DFT results

- Sc₃NiAl₃Ge₂ (P6̄2m): Meep, on r²SCAN wire-grid extinction ratio at 365 nm 37.4 dB, wire-grid transmittance at 365 nm 64 %
- SrPd₂Ag₃ (P6/mmm): r²SCAN, with independent particles film's extinction coefficient k at 365 nm 2.34, film's refractive index n at 365 nm 1.98
- fingerite (Cu₁₁V₆O₂₆), (1 1 1̄) face: r²SCAN+U surface energy 0.88 J/m²
- Fe₅Co (P4/mmm): r2SCAN meta-GGA net magnetic moment 2.52 μB per atom